| Compound | Symmetry | Case | Theory | Remark | ⁹¹Zr principal hyperfine coupling constant of smallest magnitude [MHz] | ⁹¹Zr principal hyperfine coupling constant of intermediate magnitude [MHz] | ⁹¹Zr hyperfine interaction tensor eigenvalue of greatest magnitude [MHz] |
|---|---|---|---|---|---|---|---|
| ordered Hf0.5Zr0.5O2 | Pc, monoclinic | (Ta_Hf–Al_Hf) defect complex, polar orthorhombic phase, Hf and Zr in alternate (001) planes, charge -1, spin 1/2, about C1 symmetry, nucleus: Zr with 7 O at 2.08 to 2.29 Å, 3.39 Å from the atom with the most spin | hybrid DFT (HSE06) | hardly checked against measurements for such a metal; the isotropic part is numerically unsure by about 3 MHz; the isotropic part lacks core polarization | -5.33 | -6.90 | -7.49 |
| baddeleyite (ZrO2) | - | (V_O–Ge_Zr) defect complex, charge -1, spin 1/2, on the O site with 3 Zr at a mean 2.09 Å, about C1 symmetry, nucleus: Zr with 6 O at 2.04 to 2.28 Å, 2.89 Å from the atom with the most spin | hybrid DFT (HSE06) | the isotropic part is numerically unsure by about 3 MHz; the isotropic part lacks core polarization | -8.33 | -15.9 | -44.4 |
| zircon (ZrSiO4) | - | (La_Zr–F_O) defect complex, charge +1, spin 1/2, about C1 symmetry, nucleus: Zr with 8 O at 2.05 to 2.31 Å, 2.11 Å from the atom with the most spin | hybrid DFT (HSE06) | the defect's images may have set the spin's place; the isotropic part is numerically unsure by about 3 MHz; the isotropic part lacks core polarization | 9.88 | 10.6 | 11.6 |
| alpha-quartz SiO2 | P3_221, trigonal | (Zr_Si–N_O) defect complex, charge +2, spin 1/2, about C1 symmetry, nucleus: Zr with 6 O at 1.87 to 2.89 Å and 1 N at 2.17 Å, part of the defect, 2.17 Å from the atom with the most spin | hybrid DFT (HSE06) | the isotropic part is numerically unsure by about 3 MHz; the isotropic part lacks core polarization | 13.2 | 18.6 | 19.6 |